1. gaseous CF3CF2CF2CF2CF2CF2: ωB97M-V//ωB97X-D3(BJ) (remark: not checked against measurements) adiabatic IP 8.82 eV
2. non-crystalline In–Ga–Zn oxide with [In]:[Ga]:[Zn] = 1:2:1, O atom (bonded to 3 Ga; 2.36 Å from the defect) at an O vacancy holding two H (charge +2; as one H on metal and a hydroxyl; the missing O was bonded to 2 In, 1 Ga and 1 Zn; nearest metals Zn at 2.0 Å, Ga at 2.1 Å, In at 2.5 Å, In at 2.9 Å and Ga at 3.2 Å): r²SCAN (remark: such values missed their lab check; a learned potential made the glass) ¹⁷O QCC (C_Q) 5.51 MHz, asymmetry parameter of the nuclear quadrupole interaction 0.42
3. amorphous Ga-Zn-O with Ga:Zn = 1:5, Zn atom (bonded to 4 O at 1.93 to 1.97 Å), quenched structure 2, no defects: LAK on r²SCAN geometries (remark: such values missed their lab check; a learned potential made the glass) ⁶⁷Zn NQCC (C_Q) -6.7 MHz
4. the gas-phase dissociative ionization e⁻ + TiCp(OH)3 → TiCp(OH)2 + OH⁺ + 2 e⁻: ωB97M-V//ωB97X-D3(BJ) (remark: not checked against measurements) reaction threshold energy from thermochemistry at 0 K 16.81 eV